DFT results

| compound | symmetry | system | method | remark | defect concentration for a 10% reduction in lattice thermal conductivity at room temperature [cm^-3] | defect concentration for a 50% reduction in lattice thermal conductivity at room temperature [cm^-3] |
|---|---|---|---|---|---|---|
| 4H-SiC | P63mc | Y on Si's site, 4H polytype, quasi-cubic (k) Si site, neutral, 1 unpaired electron, averaged over directions | r2SCAN + T-matrix and Boltzmann transport | this method missed its lab check; leaves out scattering by the defect's spin or reorientation; rough, as its electronic state depends on the k-points | 1.4e+18 | 3.2e+19 |